Simulation summary

a-Al2O3 slab with 7.2 surface OH per nm², reaction OH* + PhSH → SPh* + H2O (PhSH = benzenethiol), 1.11 nm² supercell | r2SCAN+rVV10 (remark: one patch of a glass that a learned potential made; the slab has a lower form) | bond distance of the new Al-S bond in the final state 2.23 Å
NH2/NH3-terminated AlN(0001), with NH2 on 3/4 and NH3 on 1/4 of the topmost Al atoms, reaction NH2* + BuSH → SBu* + NH3 (BuSH = butanethiol), 1.00 nm² supercell | r2SCAN+rVV10 (remark: the polar slab has an unscreened field) | bond distance of the new Al-S bond in the final state 2.39 Å